DFT results

- Sb2S3 in P21/m: PBEsol static dielectric constant 72.5; vs experiment: Sb2S3 (Pnma): static permittivity = 15 (in the basal plane)
- MgBeBr4 in No. 63: r²SCAN static dielectric constant 8.3
- RbHgScSe3 in No. 63: r²SCAN+rVV10 static dielectric constant 24.3
- Cs2In2(Te4O10)(TeO3)2 in P-1: HSE06 static dielectric constant 9.9